Computed values

Si, substitutional S atom, charge +1, spin 1/2, about C3v symmetry, nucleus: Si with 4 Si at 2.35 to 2.37 Å, 3.77 Å from the atom with the most spin, mean of 6 alike
functional: PBEsol on HSE06 geometries
integrated spin magnetization in the atom's Voronoi volume: 0.010 electrons

alpha-quartz SiO$_{2}$, N dopant on an O site, charge +1, spin 1, about C1 symmetry, nucleus: Si with 3 O at 1.58 to 1.59 Å and 1 N at 1.81 Å, 1.81 Å from the atom with the most spin
functional: r²SCAN on HSE06 geometries
remark: HSE06, which gave the structure, may spread the hole too far
integrated spin magnetization in the atom's Voronoi volume: -0.015 electrons